Calculated properties

## KZnP in P6₃/mmc, No. 194
r2SCAN+rVV10 results
modulus of rigidity (G): 32 GPa
elastic modulus: 77 GPa

## CsNb₅O₁₃ in P2₁/m, No. 11
r²SCAN results
modulus of rigidity (G): 27 GPa
elastic modulus: 66 GPa

## BaSc₂Te₄ in P2/m, No. 10
r²SCAN results
modulus of rigidity (G): 20 GPa
elastic modulus: 51 GPa

## Li7MgSi8O7N9 in P1
r2SCAN+rVV10 results
modulus of rigidity (G): 91 GPa
elastic modulus: 218 GPa

## Zn₅O₄F₂ in Pmn2₁, No. 31
r²SCAN results
modulus of rigidity (G): 41 GPa
elastic modulus: 111 GPa

## Zr7ReN8 in Fm-3m
PBEsol results
modulus of rigidity (G): 162 GPa
elastic modulus: 409 GPa

## HgCd₂BeO₄ in Pmn2₁, No. 31
r²SCAN results
modulus of rigidity (G): 28 GPa
elastic modulus: 79 GPa

## CsAcS₂ in P6₃/mmc, No. 194
r²SCAN results
modulus of rigidity (G): 19 GPa
elastic modulus: 49 GPa

## TaMo₂C₃ in P6₃/mmc, No. 194
r²SCAN results
modulus of rigidity (G): 221 GPa
elastic modulus: 547 GPa

## Ni₅Ge₃ in R3̄m, No. 166
r²SCAN results
modulus of rigidity (G): 19 GPa
elastic modulus: 54 GPa

## HfCu₆Ga₄Al₂ in Immm, No. 71
PBEsol results
modulus of rigidity (G): 73 GPa
elastic modulus: 185 GPa

## BIBO in C2, No. 5
r2SCAN+rVV10 results
modulus of rigidity (G): 38 GPa
elastic modulus: 92 GPa

## CrSi2-type HfSn₂
r²SCAN results
modulus of rigidity (G): 63 GPa
elastic modulus: 157 GPa

## Sc₁₅Ru₈OsPt₇Si in Cm, No. 8
PBEsol results
modulus of rigidity (G): 73 GPa
elastic modulus: 190 GPa

## ZrW₂N₄ in Pbcn, No. 60
r²SCAN results
modulus of rigidity (G): 135 GPa
elastic modulus: 348 GPa

## Y₅W₂O₁₂ in C2/m, No. 12
r2SCAN+U results
modulus of rigidity (G): 79 GPa
elastic modulus: 206 GPa

## TiPtGa in P63/mmc
r²SCAN results
modulus of rigidity (G): 59 GPa
elastic modulus: 159 GPa

## PtZr₈As₄Te₈ in R3̄m, No. 166
r²SCAN results
modulus of rigidity (G): 36 GPa
elastic modulus: 91 GPa

## ordered Fe₃Sb₁.₅As₀.₅ in P6₃/m, No. 176
r²SCAN results
modulus of rigidity (G): 17 GPa
elastic modulus: 47 GPa

## ZrCo₂GaAl₄ in I4/mmm, No. 139
r²SCAN results
modulus of rigidity (G): 98 GPa
elastic modulus: 237 GPa

## Ca₃ZnO in Pm3̄m, No. 221
r²SCAN results
modulus of rigidity (G): 32 GPa
elastic modulus: 79 GPa

## cobalt sesquioxide in C2/m, No. 12
r2SCAN+U results
modulus of rigidity (G): 63 GPa
elastic modulus: 166 GPa

## dicesium chromate in C2/m, No. 12
r2SCAN+U results
modulus of rigidity (G): 7 GPa
elastic modulus: 19 GPa

## ScAu₂Al in Fm3̄m, No. 225
LDA results
modulus of rigidity (G): 25 GPa
elastic modulus: 71 GPa